Relaxed structures from a DFT study of these cases:
- a Si dangling bond (backed by two Si and one O) with As in place of the Si near the interface of SiO2 on Si0.75Ge0.25(001) strained to Si
- a Si dangling bond (backed by two Si and one O) near the interface of SiO2 on Si0.75Ge0.25(001) strained to Si

They can include metastable forms and reference structures, such as a clean host or a free molecule. Learned potentials proposed many of the starting structures, and made any amorphous part.

A periodic cell (AsGe20H5O69Si112), relaxed in HSE06:
207
Lattice="10.8886 0 0 0 10.8886 0 0.5327 0.1803 30.2467" pbc="T T T"
O 2.821 8.188 0.181
O 8.347 2.699 0.281
As 1.489 1.415 0.491
Si 1.661 7.095 0.612
Si 4.392 4.136 0.658
Si 9.149 9.095 0.735
Si 3.929 9.318 0.662
Si 7.258 1.56 0.766
Si 9.483 3.752 0.848
Si 7.465 7.361 0.772
Si 2.829 5.435 1.877
Si 2.781 0.029 1.994
Si 5.678 2.76 2.042
Si 8.341 5.502 1.974
Si 0.088 8.193 1.965
Si 5.593 8.197 1.954
Si 0.141 2.567 2.137
Si 8.302 10.835 2.084
Si 4.21 1.394 3.314
Si 1.525 4.063 3.319
Si 4.223 6.781 3.277
Si 7.006 4.135 3.386
Si 9.705 6.795 3.376
Si 1.453 9.533 3.355
Si 6.869 9.543 3.406
Si 9.663 1.258 3.475
Si 8.348 2.744 4.737
Si 2.892 2.755 4.711
Ge 5.55 5.436 4.743
Si 2.882 8.171 4.655
Si 8.306 8.179 4.707
Ge 0.149 5.398 4.752
Ge 0.126 10.809 4.849
Ge 5.513 10.903 4.775
Ge 1.53 1.39 6.145
Ge 6.954 1.404 6.144
Ge 1.548 6.823 6.121
Ge 6.955 6.833 6.143
Si 4.162 9.498 6.137
Si 9.67 4.047 6.166
Si 4.205 4.071 6.155
Si 9.612 9.465 6.192
Si 0.133 2.72 7.548
Si 5.571 2.749 7.531
Si 2.881 5.438 7.534
Si 8.316 5.419 7.51
Si 11.014 8.144 7.521
Si 5.55 8.189 7.52
Si 2.855 10.869 7.526
Si 8.297 10.88 7.535
Si 4.201 1.378 8.854
Si 9.642 1.365 8.903
Si 1.521 4.063 8.882
Si 6.961 4.076 8.888
Si 4.21 6.827 8.9
Si 9.661 6.783 8.868
Si 1.486 9.507 8.875
Si 6.922 9.53 8.884
Si 8.303 8.156 10.202
Si 2.894 2.734 10.251
Si 8.307 2.74 10.281
Ge 5.581 5.433 10.275
Ge 11.012 5.4 10.261
Si 2.855 8.196 10.264
Ge 5.532 10.906 10.26
Ge 11.001 10.854 10.279
Si 9.601 9.467 11.629
Ge 1.543 1.367 11.661
Ge 6.897 1.413 11.696
Si 4.224 4.064 11.677
Si 9.66 4.06 11.69
Ge 1.518 6.79 11.667
Ge 6.982 6.83 11.681
Si 4.167 9.565 11.669
Si 11.045 2.716 13.026
Si 10.939 8.107 12.998
Si 5.557 8.234 12.98
Si 8.232 10.815 12.972
Si 5.536 2.782 13.149
Si 2.92 5.427 13.054
Si 8.339 5.428 13.079
Si 2.863 10.901 13.121
Si 9.617 1.285 14.228
Si 1.424 9.434 14.306
Si 1.558 4.053 14.386
Si 4.271 6.885 14.356
Si 6.879 9.523 14.41
Si 4.181 1.418 14.547
Si 6.977 4.136 14.483
Si 9.643 6.802 14.48
Si 10.895 10.752 15.573
Si 8.377 2.648 15.666
Si 2.811 8.157 15.686
Ge 11.094 5.412 15.784
Ge 5.772 5.744 15.829
Si 8.257 8.21 15.789
Si 3.015 2.971 15.93
Ge 5.581 10.915 15.885
O 1.054 0.873 16.322
Si 10.07 3.623 16.944
Si 7.302 1.168 17.124
Si 4.204 4.6 17.061
Si 1.813 6.572 17.101
Si 3.962 9.611 17.082
Si 9.406 9.751 17.064
Si 0.797 2.015 17.44
O 2.304 2.628 17.424
Ge 6.932 7.181 17.502
O 3.025 5.604 17.625
O 8.368 10.908 17.617
H 3.028 10.539 17.772
O 5.024 3.984 18.324
H 9.619 4.01 18.291
O 6.813 2.031 18.418
O 1.094 7.212 18.412
O 9.99 8.961 18.377
Si 5.335 8.578 18.617
O 11.186 1.264 18.78
Si 6.32 3.416 19.09
O 7.545 4.486 19.148
Si 10.631 7.685 19.148
O 9.589 6.433 19.194
Si 8.012 6.034 19.386
O 5.924 9.873 19.457
O 4.756 7.556 19.77
Si 10.915 1.28 20.368
O 5.836 3.118 20.585
O 11.051 8.178 20.628
O 9.331 1.223 20.749
O 0.668 2.645 20.909
O 4.639 0.811 21.015
O 7.754 6.33 20.975
Si 5.635 10.434 20.954
O 0.694 10.814 20.97
O 3.254 3.002 21.24
Si 4.572 7.695 21.378
Si 4.709 2.367 21.455
Si 10.928 9.468 21.593
O 7.036 10.923 21.564
O 1.59 4.998 21.666
O 3.053 7.287 21.737
Si 8.59 0.274 21.846
Si 1.783 3.378 21.805
O 4.935 9.225 21.782
O 9.346 9.733 21.831
O 5.543 6.712 22.203
Si 7.03 6.132 22.415
Si 2.336 6.107 22.576
O 6.982 4.576 22.877
O 5.21 2.553 22.983
O 0.763 9.187 22.997
O 8.736 0.944 23.299
O 1.531 2.836 23.3
O 3.477 5.279 23.366
O 7.732 6.974 23.607
O 1.355 6.743 23.681
Si 6.201 3.515 23.829
H 1.976 3.238 24.049
Si 0.662 8.109 24.191
O 10.025 7.776 24.517
Si 8.077 1.211 24.74
O 7.205 2.569 24.663
O 5.333 4.359 24.903
Si 3.916 5.12 24.899
Si 8.588 7.245 24.953
O 7.158 10.818 25.16
O 2.743 4.197 25.541
O 1.353 8.698 25.508
O 4.038 6.564 25.591
O 9.291 1.442 25.78
O 8.734 5.848 25.773
O 7.943 8.394 25.905
O 5.426 8.823 25.962
H 2.853 10.636 26.118
Si 6.858 9.572 26.16
O 0.732 2.704 26.378
Si 4.525 7.665 26.671
Si 2.146 9.48 26.678
Si 2.003 3.584 26.838
Si 10.141 2.245 26.886
O 9.348 3.626 27.226
Si 8.954 5.202 27.241
O 3.23 8.414 27.286
O 3.065 2.642 27.6
O 5.246 4.162 27.687
O 6.873 10.216 27.654
O 1.587 4.82 27.778
O 5.374 6.843 27.789
O 1.114 10.007 27.81
O 5.312 1.477 28.048
O 7.57 5.36 28.049
O 10.146 6.041 27.977
O 10.362 1.21 28.12
Si 4.502 2.85 28.296
Si 5.995 5.453 28.345
Si 6.128 0.259 28.746
Si 0.568 5.541 28.795
Si 11.018 10.784 28.833
O 9.907 9.733 29.398
O 1.388 6.724 29.529
H 7.704 7.297 29.589
O 5.103 10.215 29.583
O 7.222 0.956 29.7
O 4.307 3.189 29.871
O 10.938 4.448 29.855
O 5.765 5.369 29.952
O 0.865 0.304 30.215

A periodic cell (AsGe20H5O69Si112, charge -1, net moment 1 μB), relaxed in HSE06:
207
Lattice="10.8886 0 0 0 10.8886 0 0.5327 0.1803 30.2467" pbc="T T T"
O 10.725 10.522 0.031
O 2.839 8.197 0.194
O 8.349 2.725 0.299
As 1.542 1.508 0.648
Si 1.677 7.107 0.634
Si 9.416 9.356 0.575
Si 4.381 4.117 0.657
Si 3.941 9.334 0.683
Si 7.268 1.575 0.782
Si 7.598 7.492 0.773
Si 9.483 3.774 0.884
Si 2.835 5.432 1.882
Si 5.636 8.196 1.93
Si 2.779 0.044 2.02
Si 8.328 5.545 1.964
Si 0.089 8.196 1.968
Si 5.676 2.762 2.053
Si 8.329 10.839 2.06
Si 0.144 2.595 2.183
Si 4.222 1.388 3.333
Si 1.524 4.09 3.346
Si 4.242 6.797 3.262
Si 7.015 4.152 3.38
Si 9.71 6.803 3.377
Si 1.469 9.517 3.363
Si 6.892 9.552 3.386
Si 9.645 1.276 3.484
Si 2.902 2.764 4.714
Si 8.349 2.765 4.75
Ge 5.556 5.446 4.736
Si 2.905 8.178 4.663
Si 8.32 8.194 4.7
Ge 0.16 5.433 4.772
Ge 0.129 10.815 4.835
Ge 5.551 10.911 4.778
Ge 1.533 1.394 6.139
Ge 1.565 6.846 6.138
Ge 6.965 6.845 6.135
Si 4.189 9.509 6.136
Ge 6.968 1.42 6.159
Si 4.214 4.083 6.156
Si 9.681 4.067 6.171
Si 9.622 9.478 6.192
Si 0.141 2.728 7.546
Si 5.577 2.761 7.536
Si 2.89 5.447 7.54
Si 8.322 5.433 7.512
Si 0.135 8.162 7.528
Si 5.564 8.196 7.523
Si 2.867 10.877 7.519
Si 8.311 10.89 7.541
Si 4.206 1.387 8.854
Si 9.654 1.375 8.907
Si 1.529 4.069 8.883
Si 6.969 4.088 8.89
Si 4.221 6.835 8.903
Si 9.668 6.796 8.869
Si 1.498 9.521 8.877
Si 6.934 9.538 8.886
Si 8.312 8.166 10.206
Si 2.9 2.741 10.254
Si 8.314 2.749 10.281
Ge 5.589 5.441 10.279
Ge 11.018 5.406 10.258
Si 2.863 8.204 10.264
Ge 5.538 10.913 10.257
Ge 11.012 10.864 10.283
Si 9.61 9.476 11.631
Ge 1.55 1.374 11.666
Ge 6.902 1.419 11.695
Si 4.23 4.07 11.679
Si 9.667 4.068 11.69
Ge 1.524 6.796 11.665
Ge 6.989 6.837 11.684
Si 4.173 9.572 11.67
Si 11.049 2.722 13.028
Si 10.944 8.111 12.997
Si 5.561 8.239 12.98
Si 8.237 10.82 12.973
Si 5.54 2.785 13.149
Si 2.924 5.432 13.054
Si 8.344 5.433 13.08
Si 2.868 10.906 13.123
Si 9.621 1.291 14.23
Si 1.428 9.438 14.306
Si 1.562 4.057 14.387
Si 4.273 6.891 14.356
Si 6.882 9.527 14.41
Si 4.186 1.422 14.549
Si 6.981 4.139 14.482
Si 9.647 6.806 14.48
Si 10.897 10.754 15.571
Si 8.378 2.65 15.668
Si 2.811 8.159 15.687
Ge 11.096 5.415 15.784
Ge 5.774 5.744 15.826
Si 8.257 8.21 15.788
Si 3.016 2.972 15.93
Ge 5.583 10.916 15.887
O 1.058 0.87 16.327
Si 10.073 3.626 16.944
Si 7.304 1.167 17.123
Si 4.205 4.602 17.059
Si 1.814 6.572 17.101
Si 3.965 9.609 17.082
Si 9.406 9.751 17.06
Si 0.797 2.017 17.437
O 2.305 2.629 17.427
Ge 6.934 7.177 17.501
O 3.027 5.606 17.628
O 8.371 10.908 17.62
H 3.035 10.535 17.783
O 5.024 3.983 18.322
H 9.629 4.009 18.295
O 6.812 2.026 18.42
O 1.092 7.207 18.414
O 9.989 8.958 18.373
Si 5.337 8.568 18.613
O 11.18 1.266 18.776
Si 6.318 3.412 19.089
Si 10.627 7.681 19.144
O 7.544 4.479 19.151
O 9.584 6.429 19.198
Si 8.007 6.03 19.391
O 5.926 9.864 19.453
O 4.76 7.547 19.77
Si 10.904 1.279 20.362
O 5.829 3.111 20.581
O 11.042 8.175 20.624
O 9.319 1.224 20.74
O 0.657 2.64 20.909
Si 5.628 10.429 20.944
O 4.628 0.803 20.994
O 7.748 6.317 20.981
O 0.681 10.811 20.961
O 3.244 2.989 21.221
Si 4.698 2.357 21.445
Si 4.571 7.691 21.377
O 1.596 4.992 21.634
Si 10.912 9.467 21.585
O 7.023 10.928 21.555
O 3.049 7.285 21.729
Si 8.578 0.276 21.839
Si 1.78 3.375 21.796
O 4.927 9.224 21.776
O 9.329 9.733 21.813
O 5.541 6.714 22.208
Si 7.025 6.121 22.425
Si 2.324 6.103 22.558
O 6.956 4.564 22.877
O 5.19 2.538 22.973
O 0.743 9.188 22.989
O 8.72 0.944 23.29
O 1.533 2.845 23.294
O 3.456 5.285 23.366
O 1.304 6.727 23.63
O 7.738 6.952 23.614
Si 6.173 3.501 23.829
H 1.951 3.266 24.051
Si 0.649 8.098 24.175
O 10.014 7.791 24.526
Si 8.065 1.204 24.738
O 7.177 2.553 24.656
O 5.296 4.34 24.894
Si 3.888 5.12 24.906
Si 8.584 7.235 24.97
O 7.162 10.803 25.158
O 2.698 4.212 25.536
O 1.401 8.659 25.462
O 4.032 6.564 25.59
O 9.291 1.459 25.751
O 8.748 5.839 25.783
O 7.922 8.381 25.907
O 5.412 8.823 25.966
H 2.818 10.63 26.148
Si 6.848 9.568 26.175
O 0.725 2.694 26.408
Si 4.517 7.663 26.681
Si 2.12 9.453 26.675
Si 10.128 2.23 26.897
Si 2 3.577 26.856
O 9.336 3.612 27.236
Si 8.966 5.196 27.26
O 3.215 8.404 27.292
O 3.097 2.639 27.562
O 5.27 4.17 27.664
O 1.015 9.935 27.744
O 6.863 10.22 27.655
O 1.606 4.802 27.813
O 5.375 6.842 27.787
O 5.337 1.478 28.013
O 10.175 6.023 27.973
O 10.315 1.152 28.091
O 7.58 5.372 28.056
Si 4.531 2.85 28.27
Si 6.003 5.456 28.356
Si 10.795 10.607 28.724
Si 6.136 0.271 28.758
Si 0.586 5.54 28.825
O 9.596 9.558 29.127
O 1.411 6.728 29.54
H 7.728 7.301 29.64
O 5.103 10.244 29.598
O 7.224 0.992 29.699
O 4.336 3.176 29.839
O 10.942 4.459 29.883
O 5.751 5.359 29.952

A periodic cell (AsGe20H5O69Si112, charge -2), relaxed in HSE06:
207
Lattice="10.8886 0 0 0 10.8886 0 0.5327 0.1803 30.2467" pbc="T T T"
O 10.734 10.505 0.054
O 2.823 8.209 0.178
O 8.314 2.734 0.293
Si 4.351 4.047 0.635
Si 1.676 7.11 0.638
Si 9.434 9.369 0.577
Si 3.908 9.365 0.671
Si 7.245 1.578 0.792
Si 7.581 7.51 0.787
As 1.824 1.887 0.859
Si 9.445 3.777 0.903
Si 2.818 5.401 1.848
Si 5.61 8.219 1.925
Si 2.756 0.09 2
Si 8.301 5.559 1.977
Si 0.078 8.192 1.978
Si 5.648 2.747 2.071
Si 8.319 10.836 2.058
Si 0.104 2.612 2.208
Si 4.209 6.798 3.233
Si 4.208 1.363 3.332
Si 1.484 4.103 3.33
Si 1.463 9.539 3.342
Si 6.989 4.153 3.381
Si 9.696 6.807 3.393
Si 6.877 9.559 3.393
Si 9.615 1.286 3.49
Si 2.896 8.196 4.647
Si 2.878 2.767 4.673
Ge 5.526 5.458 4.724
Si 8.306 8.202 4.7
Ge 5.558 0.037 4.798
Si 8.333 2.78 4.758
Ge 0.167 5.463 4.791
Ge 0.116 10.823 4.827
Ge 1.524 1.408 6.127
Si 4.183 4.082 6.136
Ge 6.946 6.849 6.128
Ge 1.558 6.884 6.149
Si 4.185 9.514 6.133
Ge 6.968 1.434 6.178
Si 9.674 4.086 6.169
Si 9.61 9.49 6.19
Si 11.018 2.736 7.54
Si 5.554 2.776 7.53
Si 8.307 5.44 7.507
Si 2.878 5.458 7.531
Si 5.55 8.199 7.522
Si 11.012 8.185 7.536
Si 2.855 10.886 7.509
Si 8.308 10.902 7.548
Si 4.191 1.397 8.848
Si 9.65 1.385 8.91
Si 1.519 4.077 8.875
Si 6.953 4.096 8.885
Si 4.211 6.838 8.9
Si 9.655 6.806 8.864
Si 1.489 9.538 8.879
Si 6.924 9.544 8.882
Si 8.303 8.174 10.205
Si 2.888 2.75 10.25
Si 8.302 2.757 10.276
Ge 5.577 5.446 10.28
Ge 11.006 5.413 10.252
Si 2.853 8.211 10.259
Ge 5.526 10.921 10.251
Ge 11.008 10.879 10.289
Si 9.604 9.484 11.63
Ge 1.544 1.386 11.672
Ge 6.893 1.424 11.691
Si 4.221 4.075 11.68
Si 9.656 4.074 11.686
Ge 1.515 6.801 11.66
Ge 6.98 6.843 11.682
Si 4.165 9.579 11.665
Si 11.038 2.731 13.029
Si 10.937 8.116 12.996
Si 5.552 8.246 12.977
Si 8.23 10.827 12.973
Si 5.531 2.788 13.149
Si 2.914 5.437 13.054
Si 8.335 5.438 13.078
Si 2.862 10.911 13.124
Si 9.615 1.296 14.232
Si 1.421 9.443 14.306
Si 1.551 4.064 14.388
Si 4.264 6.897 14.353
Si 6.874 9.531 14.408
Si 6.974 4.14 14.48
Si 9.641 6.809 14.478
Si 4.179 1.425 14.55
Si 10.889 10.755 15.572
Si 8.37 2.653 15.671
Si 2.803 8.163 15.689
Ge 11.087 5.419 15.788
Ge 5.765 5.745 15.821
Si 8.25 8.211 15.785
Si 3.006 2.975 15.928
Ge 5.577 10.918 15.888
O 1.05 0.861 16.344
Si 10.066 3.625 16.946
Si 7.298 1.166 17.123
Si 4.196 4.604 17.054
Si 1.808 6.574 17.101
Si 3.963 9.608 17.086
Si 9.399 9.75 17.059
Si 0.791 2.018 17.443
O 2.298 2.631 17.429
Ge 6.93 7.171 17.496
O 3.021 5.608 17.631
O 8.367 10.909 17.624
H 3.038 10.529 17.8
O 5.016 3.981 18.317
H 9.628 4.004 18.302
O 6.803 2.021 18.424
O 1.088 7.208 18.418
O 9.983 8.957 18.375
Si 5.338 8.56 18.61
O 11.181 1.276 18.792
Si 6.308 3.409 19.085
O 7.535 4.475 19.148
Si 10.62 7.679 19.144
O 9.578 6.427 19.196
Si 8.001 6.025 19.387
O 5.935 9.851 19.455
O 4.762 7.54 19.769
Si 10.902 1.274 20.375
O 5.814 3.111 20.577
O 11.035 8.169 20.626
O 9.316 1.216 20.75
O 0.653 2.629 20.938
Si 5.631 10.418 20.943
O 4.629 0.791 20.983
O 7.749 6.303 20.98
O 0.677 10.802 20.967
O 3.239 2.968 21.243
Si 4.699 2.342 21.446
Si 4.574 7.68 21.376
O 1.598 4.984 21.637
Si 10.908 9.456 21.593
O 7.022 10.921 21.56
O 3.053 7.275 21.724
Si 1.778 3.368 21.818
O 4.929 9.214 21.775
O 9.325 9.723 21.818
Si 8.576 0.267 21.851
O 5.544 6.702 22.204
Si 7.026 6.104 22.425
Si 2.33 6.095 22.561
O 6.955 4.545 22.871
O 5.21 2.504 22.968
O 0.742 9.177 22.994
O 8.723 0.931 23.3
O 1.53 2.854 23.32
O 3.461 5.272 23.361
O 1.318 6.723 23.634
O 7.741 6.931 23.612
Si 6.18 3.479 23.83
H 1.927 3.29 24.081
Si 0.653 8.088 24.185
O 10.018 7.76 24.513
O 7.189 2.541 24.66
Si 8.086 1.196 24.759
O 5.285 4.312 24.878
Si 3.892 5.117 24.906
Si 8.59 7.207 24.971
O 7.191 10.794 25.187
O 2.682 4.249 25.548
O 1.394 8.653 25.472
O 4.068 6.568 25.563
O 9.325 1.461 25.747
O 8.746 5.811 25.777
O 7.938 8.359 25.9
O 5.432 8.822 25.968
H 2.835 10.605 26.142
Si 6.874 9.549 26.196
O 0.755 2.689 26.427
Si 4.542 7.653 26.678
Si 2.131 9.44 26.688
Si 10.156 2.22 26.913
Si 2.035 3.566 26.88
O 9.35 3.597 27.236
Si 8.988 5.183 27.264
O 3.228 8.379 27.279
O 3.178 2.627 27.499
O 5.344 4.163 27.587
O 6.906 10.163 27.686
O 5.403 6.825 27.768
O 1.04 9.933 27.757
O 5.418 1.431 27.876
O 1.648 4.753 27.883
O 10.226 6.007 27.921
O 10.337 1.139 28.096
O 7.617 5.381 28.078
Si 4.636 2.813 28.173
Si 6.029 5.438 28.354
Si 6.149 0.254 28.741
Si 0.597 5.53 28.843
Si 10.819 10.6 28.753
O 9.607 9.553 29.121
O 1.407 6.736 29.536
O 5.078 10.261 29.568
O 7.2 1 29.7
O 4.539 3.076 29.744
H 7.707 7.301 29.659
O 10.89 4.488 29.897
O 5.72 5.326 29.932
